| crystal | space group | theory | total magnetic moment per atom [Bohr magnetons per atom] |
|---|---|---|---|
| orthorhombic Cs2InNiO4 | Cmc2_1, No. 36 | r²SCAN+U | 0.00 |
| orthorhombic Au3Ti | Pmmn, No. 59 | PBEsol | 0.00 |
| cubic In2O7Po2 | Fd-3m, No. 227 | r²SCANh | 0.00 |
| Ca2CuN | Cmcm | r2SCAN | 0.00 |
| monoclinic ordered RuGe0.5Si0.5 | P2_1, No. 4 | r2SCAN | 0.00 |
| Ba10AgAuV6O24 | P-3 | r²SCAN+U | 0.00 |
| hexagonal AlOs3Sc2 | P6_3/mmc, No. 194 | r2SCAN | 0.00 |
| rhombohedral Cu3LiRe6S8Te3 | R-3c, No. 167 | r2SCAN | 0.00 |